We ran hybrid DFT (HSE06) on trigonal CuGe2SSe2 (P3m1) (remark: doubtful: it includes the strain energy of another functional's geometry) and found that its energy of formation is -0.13 eV per atom.